Calculated properties

Within r2SCAN meta-GGA, an O atom (bonded to 1 Ga and 3 Zn; 3.81 Å from the defect) at interstitial H (charge +1; as a hydroxyl; nearest metals Ga at 2.5 Å, Zn at 2.5 Å, Zn at 2.8 Å, Ga at 3.0 Å and Zn at 3.3 Å) in amorphous Ga-Zn oxide (Ga:Zn = 1:2) (remark: not checked against measurements; a learned potential made the glass; includes a lasting rearrangement of the glass; without the cell's charged background, about 0.2 eV higher per unit of positive charge; with the core hole its sign may differ) is found to have an O 1s binding energy shift without final-state effects, relative to the O average in the defect-free film of 0.13 eV and an O 1s binding energy shift in the initial-state approximation, relative to the same atom without the defect of -0.05 eV.